{"compound": "adsorbate-free Ru(0001)", "system": "surface Ru atom (bonded to 9 Ru, and to Cl of the adsorbate; level with the adsorbate-free surface's top heavy atom; one of 7 alike) beside the adsorbed product of the step WCl4* → WCl3* + Cl* (earlier: WCl5 dissociates at its bond to Cl), adsorbed at an areal density of 0.99/nm²", "method": "PBEsol ΔSCF on r2SCAN+rVV10 geometries", "remark": "its lab check passed, but had no case like this; the product may have lower forms", "core-level Ru 3d5/2 binding energy (from the Fermi level, calibrated to one measured line) [eV]": 279.73, "core-level Ru 3d5/2 binding-energy shift (relative to the substrate's own line) [eV]": -0.26}
{"compound": "bare W(110)", "system": "reaction HfCp(NMe2)3 → C11H22HfN3* + H* (by C-H scission; HfCp(NMe2)3 = (cyclopentadienyl)tris(dimethylamido)hafnium) at a full inhibitor layer of C6H6 (bound by C6H6 → C6H5* + ½ H2; 2.7 per nm²), 1.48 nm² cell", "method": "optB88-vdW//r2SCAN+rVV10", "remark": "not checked against measurements", "transition-state energy (relative to the separated reactants) [eV]": 0.54, "activation barrier (from the adsorbed state) [eV]": 1.59, "shift of the transition-state energy by the inhibitor (inhibited less uninhibited surface, each at its best site) [eV]": 3.06}
{"compound": "diffusion of the Ti vacancy along the (011) twin boundary in C54 TiSi2", "system": "with a the shortest axis and c the longest", "method": "RPBE", "remark": "not checked against measurements", "migration barrier (along [100]) [eV]": 3.78, "migration barrier (along [01-1]) [eV]": 2.33, "migration barrier in the easiest direction minus the bulk's [eV]": -1.24, "migration barrier in the easiest direction minus the bulk's, plus the segregation energy [eV]": -1.61}
{"compound": "melt-quenched amorphous InGaZnO4 (quench rate 3 K/ps)", "system": "In atom (bonded to 6 O at 2.05 to 2.56 Å), defect-free quenched configuration #3", "method": "r2SCAN with semicore states", "remark": "such values missed their lab check, which had only other elements; a learned potential made the glass", "quadrupole coupling C_Q of ¹¹⁵In [MHz]": -408}
{"compound": "gas-phase reaction SiH3CH3 → SiHCH3 + H2", "method": "RPBE//PBE0-D3(BJ)", "remark": "not checked against measurements", "reaction enthalpy at 298 K [kJ/mol]": 217.8}
{"compound": "Mo(NH2)Cl3* → Mo(NH)Cl3* + H* on the Mo/N-terminated β-Mo2N(001) surface", "method": "harmonic transition-state theory on rev-vdW-DF2", "remark": "this method missed its lab check on barriers", "log10 of the forward rate constant in s⁻¹ (200 °C)": 1.9, "log10 of the forward rate constant in s⁻¹ (300 °C)": 3.9, "log10 of the forward rate constant in s⁻¹ (400 °C)": 5.3}
{"compound": "the gas-phase dissociative ionization e⁻ + PH(SiH3) → PH⁺ + SiH3 + 2 e⁻", "method": "ωB97M-V//ωB97X-D3(BJ)", "remark": "not checked against measurements", "thermochemical threshold energy at 0 K [eV]": 12.85}
{"compound": "amorphous In-Ga-O with In:Ga = 1:1", "system": "metal with the most spin at an O vacancy holding one H (charge 0; with one electron trapped on metals)", "method": "LAK on r2SCAN geometries", "remark": "not checked against measurements; a learned potential made the glass; the isotropic part lacks core polarization; such forms are almost never the stable ones; some sites may ionize in a larger cell", "isotropic ¹¹⁵In hyperfine coupling (mean over 4 sites where that is In) [MHz]": 6059, "isotropic ¹¹⁵In hyperfine coupling (lowest of 4 sites where that is In) [MHz]": 3383, "isotropic ¹¹⁵In hyperfine coupling (highest of 4 sites where that is In) [MHz]": 8032, "scatter (1σ) of the isotropic ¹¹⁵In hyperfine coupling (over 4 sites where that is In) [MHz]": 2223}